DFT results

1. Pt$_3$Sn$_2$S$_2$ [R$\bar{3}$m, #166]: r²SCAN E$_{form}$ -0.40 eV atom⁻¹
2. ordered IrGa$_{0.75}$Al$_{0.25}$ [P4/mmm, #123]: r2SCAN-L E$_{form}$ -0.54 eV atom⁻¹
3. ilmenite-type MnTiO$_3$: r²SCAN E$_{form}$ -2.84 eV atom⁻¹ [experimental value: formation enthalpy = -1359 kJ/mol, or -2.817 eV/atom (hexagonal, 298 K)]
4. ordered ZnGe$_{0.5}$Si$_{0.5}$SbAs [C2, #5]: GGA-PBEsol E$_{form}$ -0.03 eV atom⁻¹
5. TlGeGaF6 [P3]: r²SCAN E$_{form}$ -2.42 eV atom⁻¹
6. defect stannite ZnGa$_2$Se$_4$ [I$\bar{4}$2m, #121]: r2SCAN+D3(BJ)-ATM E$_{form}$ -0.76 eV atom⁻¹
7. YTeF [P4/nmm, #129]: HSE E$_{form}$ -2.16 eV atom⁻¹
8. RbAgBr$_2$ [R$\bar{3}$m, #166]: r2SCAN+D4 (remark: doubtful: it includes the strain energy of another functional's geometry) E$_{form}$ -1.29 eV atom⁻¹
9. Fe2NiRu5 [I4/mmm]: GGA-PBEsol E$_{form}$ 0.14 eV atom⁻¹
10. SnHg$_2$ZnTe$_4$ [P$\bar{4}$m2, #115]: HSE E$_{form}$ -0.25 eV atom⁻¹
11. AgSnGaF$_6$ [P3, #143]: rVV10 E$_{form}$ -2.24 eV atom⁻¹
12. SrCa4CdSe6 [C2/m]: rev-vdW-DF2 E$_{form}$ -1.83 eV atom⁻¹
13. Pb2Sb2O4BrCl [Amm2]: BEEF-vdW E$_{form}$ -1.38 eV atom⁻¹
14. ZnY$_2$Sc [P4/mmm, #123]: PET-MAD-S 1.6 (machine-learned potential) E$_{form}$ -0.16 eV atom⁻¹
15. YScGa [P4/nmm, #129]: SCAN E$_{form}$ -0.55 eV atom⁻¹
16. CuAgZnSiSTe$_3$ [P1, #1]: optB88-vdW E$_{form}$ -0.19 eV atom⁻¹